Computed values

DFT-HSE06 gives Cr at the Zr position (Cr_Zr) in m-zirconium dioxide (charge 0, spin 1, about C1 symmetry, nucleus: O with 3 Zr at 2.06 to 2.15 Å, 2.8 Å from the atom with the most spin) a net p spin on the atom (in its PAW sphere) of 0.005 electrons.
DFT-HSE06 gives a Ge–Fe defect pair (Ge_Ga–Fe_Ga) in β-gallium(III) oxide (space group C2/m) (charge 0, spin 2, on the Ga site with 4 O at a mean 1.84 Å and the Ga site with 6 O at a mean 2.00 Å, about C1 symmetry, nucleus: O with 1 Ge at 1.73 Å, 1 Ga at 1.97 Å and 1 Fe at 2.13 Å, 2.13 Å from the atom with the most spin) a net p spin on the atom (in its PAW sphere) of 0.022 electrons.
DFT-HSE06 predicts that a Ga–Ca defect pair (Ga_Al–Ca_Al) in corundum (aluminum oxide) (charge 0, spin 1/2, about C1 symmetry, nucleus: O with 2 Al at 1.87 to 1.93 Å, 1 Ga at 1.93 Å and 1 Ca at 2.15 Å, 2.18 Å from the atom with the most spin) has a net p spin on the atom (in its PAW sphere) of 0.315 electrons.
DFT-HSE06 gives Sc on Hf's site next to Zr on Hf's site in monoclinic HfO2 (space group P21/c) (charge +1, spin 1, about C1 symmetry, nucleus: O with 2 Hf at 2.16 to 2.26 Å and 1 Sc at 2.19 Å, 2.73 Å from the atom with the most spin) a net p spin on the atom (in its PAW sphere) of 0.657 electrons.
DFT-HSE06 gives a S–P defect pair (S_O–P_Si) in low quartz (silica) (charge 0, spin 1/2, about C1 symmetry, nucleus: O with 1 P at 1.59 Å and 1 Si at 1.63 Å, 1.59 Å from the atom with the most spin) (remark: this charge is never the stable one) a net p spin on the atom (in its PAW sphere) of 0.005 electrons.
DFT-HSE06 gives Y on Al's site in wurtzite AlN (space group P63mc) (charge +1, spin 1/2, about Cs symmetry, nucleus: N with 4 Al at 1.85 to 1.91 Å, 2.78 Å from the atom with the most spin, mean of 2 alike) a net p spin on the atom (in its PAW sphere) of 0.051 electrons.
DFT-HSE06 gives F on O's site next to Hf on Y's site in cubic Y2O3 (space group Ia-3) (charge -1, spin 1/2, on the Y site with 6 O at a mean 2.28 Å, about C1 symmetry, nucleus: O with 4 Y at 2.23 to 2.28 Å, 4.06 Å from the atom with the most spin) a net p spin on the atom (in its PAW sphere) of 0.013 electrons.
DFT-HSE06 gives Pd at the Zn position (Pd_Zn) in wurtzite zinc oxide (charge -1, spin 1/2, about Cs symmetry, nucleus: O with 4 Zn at 1.96 to 1.99 Å, 3.25 Å from the atom with the most spin) a net p spin on the atom (in its PAW sphere) of 0.005 electrons.